First-principles data

Crystal & Method & Eckart tunnelling correction κ for the highest-energy TS at 100 °C & Eckart tunnelling correction κ for the highest-energy TS at 200 °C & Eckart tunnelling correction κ for the highest-energy TS at 300 °C & Eckart tunnelling correction κ for the highest-energy TS at 400 °C \\
\hline
the gas-phase oxidative addition Ru(CO)3 + HF → RuHF(CO)3 & ωB97M-V//ωB97X-D3(BJ) & 1 & 1 & 1 & 1 \\